Q: What does r²SCAN+U give for monoclinic copper iron gold oxide (CuFeAu2O6) in C2/c?
A: The rate of change of the band gap with pressure is 3.7 meV/GPa, the calculated ∂Eg/∂(ln V) is -0.50 eV, the calculated change in the smallest direct energy gap per unit volumetric strain is -0.65 eV, the d ln μ/d ln V of the magnetic moment μ is 0.10 and the B is 134 GPa.